hexagonal Ta₂Zr₃Ge₃ in P6₃/mcm, #193, V_Zr⁰, supercell size: 32 atoms, reference: pure elements | PET-MAD-S 1.6 (machine-learned potential) | energy of formation: 3.1 eV
monoclinic ZrMgLi₂Se₃S in Pm, #6 | PET-MAD-S 1.6 (machine-learned potential) | formation energy from the elements: -1.6 eV per atom
monoclinic Zn₆Hg₂SeS₇ in Cm, #8, two solute atoms near each other | r²SCAN | E_int of the pair (< 0 for attraction): 0.081 eV
monoclinic W₃TaSSe₇ in Pm, #6, Seᵢ⁰, supercell size: 24 atoms, reference: pure elements | rVV10 (remark: doubtful: the cells may differ in a second way, such as a distortion that only some of them made, so their differences needn't come from the stated change) | energy of formation: 3.0 eV
(100)-oriented tetragonal Ir₂TiCaGe surface in I4̄m2, #119, thickness t = 8.1 Å | GGA-PBEsol | surface energy per unit area: 1.5 J/m²
Ge3Si3C4 in C2 | GGA-PBEsol | density of states within about 0.4 eV of the Fermi energy: 0.151 states/eV per atom
(110)-oriented tetragonal Ga₄PdSc₅ surface in P4/mmm, #123, thickness t = 9.4 Å | r²SCAN+SOC | work function: 3.8 eV
(112̄0)-oriented trigonal Al₆CuPt₃ surface in P3m1, #156, thickness t = 6.3 Å | r²SCAN+SOC | work function: 4.7 eV
tetragonal PtTi₂ScN in I4/mcm, #140, V_Pt⁰, supercell size: 30 atoms, reference: pure elements | optB88-vdW (remark: doubtful: it includes the strain energy of another functional's geometry) | energy of formation: 4.3 eV
hexagonal ZrPo in P6₃/mmc, #194 | r²SCAN | density of states within about 0.2 eV of the Fermi energy: 0.339 states/eV per atom
rhombohedral MoW₃Nb₃Ta in R3m, #160, V_Nb⁰ (next to 3 Mo, 6 Nb, 1 Ta and 4 W), supercell size: 32 atoms, reference: pure elements | r²SCAN+SOC | energy of formation: 3.9 eV
orthorhombic W₅Ta₆Ti in Immm, #71 | MS1 | density of states within about 0.4 eV of the Fermi energy: 0.885 states/eV per atom
tetragonal Pt₅CrP in P4/mmm, #123, Cr_Pt⁰ (12-fold site), supercell of 28 atoms | GGA-PBEsol (remark: doubtful) | average outward movement of the atoms coordinating the defect site: -0.042 Å | maximum atomic displacement in the host lattice: 0.048 Å
BaSrBiF2 in I4mm, (100) surface, 8.2 Å film | r²SCAN | calculated band-gap energy: 0.0 eV
CaFeGe2O6 in C2/c, (001) surface, 10.4 Å film | BLYP | VBM depth below vacuum: 3.0 eV
(001)-oriented orthorhombic AuPtNb surface in Cmcm, #63, thickness t = 6.9 Å | r²SCAN | mean nearest-neighbor separation: 2.771 Å | film thickness t from the outermost nuclear positions: 5.261 Å | minimum distance between any two atoms: 2.731 Å